Calculations on WOBr4 (space group I4) with an optimally tuned hybrid (PBE-based, with a spin-orbit correction) yield a computed excess of the least direct gap over the band gap, by the optimally tuned hybrid of 0.00 eV.
With DFT (r2SCAN), we obtain for Tl2TiS3 (space group P2_1/m, monoclinic) a net magnetic moment of 0.00 μB per atom.